Hf4GeSb7 [Pm] by r2SCAN -> K_0 96 GPa
VCr2Si [P4_2/mmc] by r2SCAN -> K_0 171 GPa